Computed values

Calculations on HfSiC₂ (space group #186) with PET-OMat-S (machine-learned potential) yield a cell volume per atom of 13.4 Å3/atom.

With optPBE-vdW, we obtain for PbZnTe₂ (space group #122) a cell volume per atom of 38.2 Å3/atom.

With PBE+U, we obtain for MnZr₃O₄F₆ (space group #225) a cell volume per atom of 11.4 Å3/atom.

With r2SCAN, we obtain for Cu₂B₂S₂TeSe (space group #5) a cell volume per atom of 16.5 Å3/atom.